crystal; symmetry; case; functional; result
CuSbSe; Pmn2_1, No. 31; (100) facet, film 7.7 angstroms in thickness; PBEsol; electronic density of states near the Fermi level (within about 0.2 eV) 0.326 states/eV per atom
Sc6Sb3AsSe2; C2/m, No. 12; -; r²SCAN+D3(BJ); formation energy from the elements -1.49 eV per atom